First-principles data

| Compound | Space group | Functional | Mean atomic volume [Å^3/atom] |
|---|---|---|---|
| TlGaZr2O6 | Amm2 | DFT (PBE) | 15.0 |
| BiAgAuPd | R$\bar{3}$m, No. 166 | DFT (PBE) | 19.8 |